{"compound": "HfZr3Al4 intermetallic", "space_group": "Cm", "method": "r²SCAN", "lowest zone-center optical phonon frequency (negative if imaginary) [cm^-1]": 47.00}
{"compound": "potassium tin hydride (KSnH)", "space_group": "Ama2", "method": "PBEsol", "lowest zone-center optical phonon frequency (negative if imaginary) [cm^-1]": 42.10}
{"compound": "rubidium thallium indium chloride (RbTlIn2Cl4)", "space_group": "P2/m", "method": "r²SCAN", "lowest zone-center optical phonon frequency (negative if imaginary) [cm^-1]": -57.72, "one-third of the trace of the high-frequency dielectric tensor": 3.828, "polarization-averaged long-wavelength refractive index": 1.956}
{"compound": "aluminum indium arsenide (Al3In2As5)", "space_group": "Imm2", "method": "HSE06", "lowest zone-center optical phonon frequency (negative if imaginary) [cm^-1]": 53.59}
{"compound": "Cd6 S5 Se1", "space_group": "C222", "method": "r²SCAN", "lowest zone-center optical phonon frequency (negative if imaginary) [cm^-1]": 46.43, "average lattice thermal conductivity at 300 K [W/mK]": 9.250, "mean phonon thermal conductivity κ_ph at 300 K, excluding phonon-isotope scattering [W/mK]": 9.527}
{"compound": "BaInCu2 intermetallic", "space_group": "R3m", "method": "PBEsol", "lowest zone-center optical phonon frequency (negative if imaginary) [cm^-1]": 57.53, "basal-plane resistivity due to electron-phonon scattering at 300 K [μΩ-cm]": 18.99, "phonon-limited electrical resistivity ρ_c at 300 K [μΩ-cm]": 75.67, "λ": 0.488, "electronic mean free path at T = 300 K [nm]": 7.900}
{"compound": "NiCu2In4", "space_group": "R-3m", "system": "+3% biaxial strain in the (0001) plane, other dimensions held", "method": "PET-MAD-S 1.6 (machine-learned potential)", "lowest zone-center optical phonon frequency (negative if imaginary) [cm^-1]": 61.11}
{"compound": "C1 Sb1 Zr2", "space_group": "P6_3/mmc", "method": "r²SCAN", "lowest zone-center optical phonon frequency (negative if imaginary) [cm^-1]": 79.80}
{"compound": "Y6InSnC2", "space_group": "Fm-3m", "system": "on the lattice of Y6SnGeC2", "method": "MACE-MPA-0 (machine-learned potential)", "lowest zone-center optical phonon frequency (negative if imaginary) [cm^-1]": 44.94}
{"compound": "chromium disilicide", "space_group": "Fddd", "system": "+2% (001) biaxial strain", "method": "r²SCAN", "lowest zone-center optical phonon frequency (negative if imaginary) [cm^-1]": 181.4}
{"compound": "B2 Ga1 In1 P4", "space_group": "Amm2", "method": "PET-MAD-S 1.6 (machine-learned potential)", "lowest zone-center optical phonon frequency (negative if imaginary) [cm^-1]": 76.23}
{"compound": "wurtzite AlN", "space_group": "P63mc", "experimental value": "thermal conductivity = 180 W/(m K) (wurtzite, ceramic), thermal conductivity = 170 W/(m K) (packaging ceramic), thermal conductivity = 180 W/(m K) (substrate ceramic)", "method": "r²SCAN", "lowest zone-center optical phonon frequency (negative if imaginary) [cm^-1]": 249.8, "average lattice thermal conductivity at 300 K [W/mK]": 336.1, "lattice thermal conductivity perpendicular to the c axis at 300 K [W/mK]": 349.1, "κ_L,c(300 K) [W/mK]": 310.2, "mean phonon thermal conductivity κ_ph at 300 K, excluding phonon-isotope scattering [W/mK]": 336.5}
{"compound": "TaCu2Al3 intermetallic", "space_group": "P4mm", "method": "MACE-MPA-0 (machine-learned potential)", "lowest zone-center optical phonon frequency (negative if imaginary) [cm^-1]": 62.17}
{"compound": "Ba4Zn", "space_group": "I4/mmm", "method": "PBEsol", "lowest zone-center optical phonon frequency (negative if imaginary) [cm^-1]": 28.18}
{"compound": "BeCd2O3", "space_group": "Imm2", "system": "-1.6% biaxial strain in the (001) plane", "method": "PBEsol", "lowest zone-center optical phonon frequency (negative if imaginary) [cm^-1]": 58.49}
{"compound": "Li2 Na1 Rh3 Sn3 Zr3", "space_group": "Imm2", "method": "r²SCAN", "lowest zone-center optical phonon frequency (negative if imaginary) [cm^-1]": 98.88}
{"compound": "AuNiIn intermetallic", "space_group": "F-43m", "method": "BEEF-vdW", "lowest zone-center optical phonon frequency (negative if imaginary) [cm^-1]": 96.88}
{"compound": "HgCd4SeTe4", "space_group": "R3m", "system": "-0.75% biaxial strain in the (0001) plane", "method": "Stillinger-Weber (force field)", "lowest zone-center optical phonon frequency (negative if imaginary) [cm^-1]": 28.27}
{"compound": "Se1 Te1 Zn2", "space_group": "P3m1", "system": "under 2 GPa", "method": "HSE06", "lowest zone-center optical phonon frequency (negative if imaginary) [cm^-1]": 28.02}
{"compound": "zirconium diselenide", "space_group": "P6_3mc", "method": "LDA", "lowest zone-center optical phonon frequency (negative if imaginary) [cm^-1]": 17.78}
{"compound": "Nb2W3Mo4 intermetallic", "space_group": "P-3m1", "system": "+1% (0001) biaxial strain", "method": "r²SCAN", "lowest zone-center optical phonon frequency (negative if imaginary) [cm^-1]": 119.2}
{"compound": "vanadium disulfide", "space_group": "R-3m", "system": "+0.8% (0001) biaxial strain", "method": "HSE06+D3(BJ)", "lowest zone-center optical phonon frequency (negative if imaginary) [cm^-1]": 237.7}
{"compound": "TiHf2Nb3C3", "space_group": "R3", "method": "PBEsol", "lowest zone-center optical phonon frequency (negative if imaginary) [cm^-1]": 138.1}
{"compound": "rubidium gold sulfide (RbAu3S2)", "space_group": "P-3m1", "method": "PBEsol", "lowest zone-center optical phonon frequency (negative if imaginary) [cm^-1]": 43.57, "one-third of the trace of the high-frequency dielectric tensor": 6.516, "polarization-averaged long-wavelength refractive index": 2.553}
{"compound": "La1 O6 P1 Ra2", "space_group": "Fm-3m", "method": "PBEsol", "lowest zone-center optical phonon frequency (negative if imaginary) [cm^-1]": 95.91, "one-third of the trace of the high-frequency dielectric tensor": 4.704, "polarization-averaged long-wavelength refractive index": 2.169, "Δn (n_e − n_o)": 0.000}
{"compound": "Al1 Ga1 N1 P1", "space_group": "P1", "system": "+2.25% [100] uniaxial strain", "method": "PBEsol", "lowest zone-center optical phonon frequency (negative if imaginary) [cm^-1]": 105.5}
{"compound": "InN", "space_group": "F-43m", "system": "+0.8% biaxial strain in the (001) plane", "method": "AM05", "lowest zone-center optical phonon frequency (negative if imaginary) [cm^-1]": 430.6}
{"compound": "strontium manganese oxide (Sr2MnO3)", "space_group": "Immm", "system": "-1% [010] uniaxial strain", "method": "SevenNet-0 (machine-learned potential)", "lowest zone-center optical phonon frequency (negative if imaginary) [cm^-1]": 61.60}
{"compound": "Cu2GeSTeSe", "space_group": "P21", "system": "on the lattice of Cu2SnSTeSe", "method": "PET-MAD-S 1.6 (machine-learned potential)", "lowest zone-center optical phonon frequency (negative if imaginary) [cm^-1]": 51.97}
{"compound": "magnesium mercury zinc sulfide (Mg2HgZnS4)", "space_group": "P3m1", "method": "r²SCAN", "lowest zone-center optical phonon frequency (negative if imaginary) [cm^-1]": 28.55}
{"compound": "potassium copper chloride (KCuCl2)", "space_group": "I-42d", "system": "+1.5% (001) biaxial strain, out-of-plane dimension fixed", "method": "PBEsol", "lowest zone-center optical phonon frequency (negative if imaginary) [cm^-1]": 48.58}
{"compound": "HfAg5 intermetallic", "space_group": "P4/mmm", "system": "+2% (001) biaxial strain, out-of-plane dimension fixed", "method": "r²SCAN", "lowest zone-center optical phonon frequency (negative if imaginary) [cm^-1]": 50.21}